Computed values

Formula, Space group, Functional, Result
thallium protactinium fluoride (TlPaF6), #166, r2SCAN, energy above the convex hull 62 meV atom⁻¹; cohesive energy Ec 5.24 eV/atom; theoretical density 6.10 g cm⁻³; ΔHf (incl. SOC) -3.518 eV/atom
LaRh2Bi2, P4/nmm, r2SCAN, theoretical VBM–CBM gap 0.00 eV